Relaxed structures from a DFT study of the gas-phase ligand exchange MoH2(EtCp)2 + Al(CH3)3 → MoH(EtCp)2(CH3) + AlH(CH3)2

They can include metastable forms and fragments. Learned potentials proposed many of the starting structures.

A free molecule (15 C, 22 H and 1 Mo atoms, singlet), relaxed in ωB97X-D3(BJ):
38
pbc="F F F"
Mo -0.098 0.239 0.101
C 2.041 0.376 -0.516
H 2.554 1.198 0.007
H 2.6 -0.554 -0.31
H 2.15 0.602 -1.588
C -1.552 2.22 -3.104
H -2.617 1.94 -3.135
H -1.364 2.746 -2.155
H -1.369 2.921 -3.932
C -0.651 0.995 -3.224
H 0.405 1.303 -3.283
H -0.872 0.466 -4.169
C -0.794 0.001 -2.1
C 0.112 -1.062 -1.83
H 1.059 -1.217 -2.343
C -0.383 -1.857 -0.769
H 0.082 -2.754 -0.364
C -1.642 -1.287 -0.384
H -2.315 -1.695 0.366
C -1.897 -0.134 -1.197
H -2.789 0.487 -1.179
C 1.856 -2.276 2.439
H 2.644 -1.657 2.896
H 2.01 -3.311 2.78
H 1.994 -2.24 1.348
C 0.464 -1.778 2.822
H 0.349 -1.8 3.921
H -0.303 -2.465 2.427
C 0.154 -0.386 2.338
C 1.059 0.669 2.1
H 2.142 0.595 2.172
C 0.335 1.82 1.672
H 0.773 2.78 1.411
C -1.063 1.505 1.681
H -1.883 2.192 1.486
C -1.16 0.139 2.085
H -2.086 -0.415 2.223
H 0.057 1.691 -0.694

The reactants' complex (1 Al, 17 C, 29 H and 1 Mo atoms, singlet), relaxed in ωB97X-D3(BJ):
48
pbc="F F F"
Mo 0.271 0.549 -0.711
C 2.518 0.262 2.638
H 1.909 0.79 3.388
H 1.936 -0.6 2.277
H 3.417 -0.115 3.149
C 2.903 1.18 1.482
H 3.582 0.661 0.788
H 3.463 2.049 1.872
C 1.738 1.72 0.696
C 0.397 1.875 1.147
H 0.018 1.548 2.111
C -0.384 2.53 0.139
H -1.42 2.848 0.234
C 0.498 2.757 -0.96
H 0.235 3.258 -1.89
C 1.794 2.241 -0.624
H 2.684 2.266 -1.253
C 2.482 -2.788 -1.121
H 2.803 -3.766 -0.732
H 2.785 -2.015 -0.397
H 3.029 -2.61 -2.06
C 0.972 -2.767 -1.339
H 0.445 -3.024 -0.407
H 0.697 -3.544 -2.074
C 0.423 -1.458 -1.846
C 1.125 -0.426 -2.549
H 2.187 -0.423 -2.784
C 0.161 0.555 -2.948
H 0.374 1.452 -3.527
C -1.128 0.147 -2.487
H -2.069 0.673 -2.619
C -0.954 -1.089 -1.817
H -1.741 -1.664 -1.334
H -0.605 -0.264 0.506
H 1.29 -0.483 0.083
Al -2.4 -0.102 0.888
C -2.364 0.92 2.586
H -2.251 2.014 2.494
H -3.344 0.755 3.074
H -1.604 0.561 3.304
C -3.671 0.632 -0.442
H -3.83 -0.011 -1.325
H -3.42 1.644 -0.804
H -4.655 0.714 0.057
C -2.541 -2.059 1.211
H -1.655 -2.454 1.741
H -3.408 -2.249 1.87
H -2.693 -2.689 0.317
